Calculated properties

Compound & System & Method & Remark & Result \\
\hline
pristine am-InGaZnO₄ surface & C atom (in C2H3O2; bonded to 2 O and C) of reacted acetic acid (split into C2H3O2 (on In and Zn) and H (on O)), 0.86 nm⁻² coverage & PBEsol ΔSCF on r2SCAN+rVV10 geometries & its lab check passed, but had no case like this; one small patch, and a learned potential made the glass; other products may be lower; less sure, as electrons probably drifted into a level that the hole pulls down & C 1s core-electron binding energy (CEBE) from the adsorbate-free substrate's vacuum level on a scale anchored to one measured line 294.48 eV \\
*SiBr₂N(CH₃)₂ → *N(CH₃)₂ + *SiBr₂ on the Si-terminated (112) facet of tetragonal-phase MoSi₂ & - & r2SCAN+rVV10//rev-vdW-DF2 & not checked against measurements & reaction energy at infinite separation of the adsorbed species 0.18 eV \\